First-principles data

According to DFT-r2SCAN, WFePt2 in Pmmn has a net moment of 0.5 μB/atom.
At the DFT-r2SCAN level, Tl3Lu3WO12 in R3 shows a net moment of 0.0 μB/atom.
According to DFT-r2SCAN, Zr2AlSiSe2 in #115 has a net moment of 0.0 μB/atom.
According to r2SCAN+U, FeNbO4 (ferric niobate) in #51 has a net moment of 0.0 μB/atom.
According to rev-vdW-DF2, In3Zn4Mg6Te14 in #164 has a net moment of 0.0 μB/atom.
According to DFT-r2SCAN, Ca2Ta3N6 in P63/mcm (remark: the magnetic order is undecided) has a net moment of 0.1 μB/atom.
At the DFT-r2SCAN level, CsYbGaSe3 in Cmcm (remark: the magnetic order is undecided) shows a net moment of 0.0 μB/atom.
At the r2SCAN+rVV10 level, antiperovskite InLa3O in #221 shows a net moment of 0.0 μB/atom.
According to DFT-HSE06, Ta2Zn2NF11 in #67 has a net moment of 0.0 μB/atom.
At the DFT-HSE06 level, LaTaO4 in P21 shows a net moment of 0.0 μB/atom.
At the DFT-r2SCAN level, Nb2Mo2C3 in C2/m shows a net moment of 0.0 μB/atom.
At the optB86b-vdW level, AgNaRbSeCl in #36 shows a net moment of 0.0 μB/atom.